DFT results

We ran r2SCAN on r2SCAN+rVV10 geometries on a free-standing (101) film of 6 cation layers cut from tetragonal (P42/nmc) ZrO2 (indexed on a 3.6 × 3.6 × 5.2 Å cell, bare, doped with 1 Al for Zr and 1 interstitial H per 45 Å² cell, dopants in the second cation layer) (remark: the same calculation in r2SCAN+rVV10 missed its lab check; the doped film is only metastable with the dopants in the middle) and found that its dopant segregation energy referenced to the central layers of the film (negative values favour segregation) is -0.549 eV per Al.

When a Pca2_1 HfO2 (001) slab in vacuum (6 cation layers) (polar axis c, 1×2 cell, with 2 × (OH⁻ added on the positive face and H⁺ added on the negative face), doped with 1 Al for Hf and 1 interstitial H per 52 Å² cell, dopants in the outermost cation layer at the polarization's positive face) is calculated with LDA on r2SCAN+rVV10 geometries (remark: the same calculation in r2SCAN+rVV10 missed its lab check), the dopant segregation energy referenced to the central layers of the film (negative values favour segregation) is -1.433 eV per Al.